amorphous InGaZnO4, Zn atom (bonded to 4 O; 3.88 Å from the defect) at interstitial H (charge +1; as a hydroxyl; nearest metals Zn at 2.2 Å, Ga at 2.4 Å, In at 2.7 Å, Ga at 2.8 Å and In at 2.9 Å) | LAK on r2SCAN geometries (remark: such values missed their lab check; a learned potential made the glass) | quadrupole coupling C_Q of ⁶⁷Zn: -18.5 MHz